DFT results

- Al3Co4Si (P4/mmm): r²SCAN DOS within ~0.4 eV of E_F 0.318 states/eV per atom, near-E_F spin polarization 50.77 %, maximum local spin moment 0.708 μB
- BaMg2CuIn (I4mm): HSE06 (remark: doubtful: it includes the strain energy of another functional's geometry) formation energy from the elements -0.18 eV atom⁻¹
- K6OSe2 (P-3m1): mTASK (remark: doubtful) orientationally averaged effective hole mass (harmonic average) 7.654 mₑ
- InMg2Rh3 (P4/mmm): r²SCAN+D3(BJ)-ATM calculated energy gap 0.00 eV
- AsCaPRb2Sr (Pm), 2 + 2 superlattice: PET-OMat-S (machine-learned potential) polycrystalline shear modulus in the Voigt-Reuss-Hill approximation 9.16 GPa, Hill-averaged Young's modulus 23.76 GPa, VRH Poisson's ratio 0.297, polycrystalline longitudinal elastic wave velocity v_l 3.236 km/s, v_t (polycrystal) 1.739 km/s, Debye temperature Θ_D from the average sound velocity 173.5 K
- BaSrMgZnSi2 (Pmm2), 1 + 1 superlattice: PET-OMAD-S (machine-learned potential) formation energy from the elements -0.39 eV atom⁻¹
- UAuSn (P63/mmc): HSE06 calculated energy gap 0.00 eV [observed: band gap = 0 eV (CaIn2 type, metallic, no gap)]
- IrPtW2 (Pmm2), 3 + 3 superlattice: PBEsol DOS within ~0.4 eV of E_F 0.530 states/eV per atom